Simulation summary

With DFT-r2SCAN, we obtain for a B–Si defect pair (B_{Al}–Si_{Al}) in 2H-AlN (charge -1, atom: N with 1 Si at 1.68 Å and 2 Al at 1.84 to 1.85 Å, 1.7 Å from the defect) a ground-state Bader charge of N of -2.31 e and a change in N Bader charge relative to the perfect crystal of 0.09 e.